First-principles data

trigonal Co5Fe [P-3m1, no. 164], (10-10) slab, d_slab = 10.2 Å
functional: HSE06
theoretical electronic band gap: 0.0 eV